{"formula": "dissociation of adsorbed H2O2 into adsorbed OOH and H on CO-precovered Rh(111) (9.9 CO per nm²)", "case": "1.01 nm² cell", "xc": "RPBE//rev-vdW-DF2", "TS energy vs. gas-phase reactant [eV]": 1.56}
{"formula": "the reaction Ru(acac)2(CO)2* → Ru(acac)(CO)2* + acac* on Ru(0001) precovered with 5.0 CH3 per nm²", "case": "1.59 nm² cell, acac: acetylacetonate", "xc": "rev-vdW-DF2", "remark": "this method missed its lab check on clean surfaces' barriers; any barrier to entering the layer is left out", "TS energy vs. gas-phase reactant [eV]": -0.11}
{"formula": "elementary step HCHO* → HCO* + H* on O-covered Mo(110) with 10.7 preadsorbed O atoms per nm²", "case": "1.12 nm² cell", "xc": "r²SCAN+rVV10//rev-vdW-DF2", "remark": "the same calculation in rev-vdW-DF2 missed its lab check on clean surfaces' barriers; the layer has a lower arrangement that the search missed; any barrier to entering the layer is left out", "TS energy vs. gas-phase reactant [eV]": -1.39}
{"formula": "N2H4* → NH2NH* + H* on Ir(111) with 1.9 hfac ligands per nm² preadsorbed", "case": "1.61 nm² cell, hfac: hexafluoroacetylacetonate", "xc": "RPBE//rev-vdW-DF2", "remark": "the barrier may be too high, as the path starts above the reactants' lowest state; any barrier to entering the layer is left out", "TS energy vs. gas-phase reactant [eV]": 0.09}